Computed values

r²SCAN gives ZnNi₃Ce₂Si₄ in P4̄m2, #115 a shear modulus of 76 GPa and a Young's modulus of 183 GPa. r²SCAN with the coupling to phonons predicts that Hf₃CSb in Cmcm, #63 has a Sommerfeld coefficient γ in r2SCAN of 6.24 mJ/(mol K²). Meep, on r²SCAN with the gap of HSE06 gives Ru₂Bi₅O₁₂ in C2/m, #12 a wire-grid extinction ratio at 248 nm of 24.5 dB and a wire-grid transmittance at 248 nm of 48 %. r²SCAN+rVV10 predicts that HgSnS in Cmme has a volume of 25 Å³ per atom. r²SCAN+rVV10 predicts that Ga₄In₂O₉ in P3̄c1, #165 has a largest acousto-optic figure of merit for longitudinal sound of 2.40 10⁻¹⁵ s³/kg, a largest Brillouin figure n⁷p²/ρv of 94.0 10⁻⁹ m² s/kg, a change of the mean refractive index with pressure of -3.49 10⁻³ per GPa and a largest stress-optic coefficient of 3.46 per TPa. r²SCAN+U gives Bi2MgMnO6 in C2/c a density of 8.30 g/cm³ and an energy above competing phases of 9 meV/atom. HSE06 predicts that AlLuO₃ in Pnma, #62 has a formation energy of -3.4 eV per atom. HSE06 predicts that Al₃AgAs₂Te₂ in P4̄m2, #115 has a lattice thermal conductivity along a at 300 K by the Boltzmann equation in HSE06 of 4.31 W/(m K), a lattice thermal conductivity along b at 300 K by the Boltzmann equation in HSE06 of 4.31 W/(m K), a lattice thermal conductivity along c at 300 K by the Boltzmann equation in HSE06 of 1.48 W/(m K), a free path beyond which half of the heat is carried at 300 K by the Boltzmann equation in HSE06 of 22.6 nm, a mean lattice thermal conductivity with one isotope of each element at 300 K by the Boltzmann equation in HSE06 of 3.39 W/(m K) and a share of the heat-carrying phonons' scattering that is by four-phonon collisions at 300 K by the Boltzmann equation in HSE06 of 19.6 %.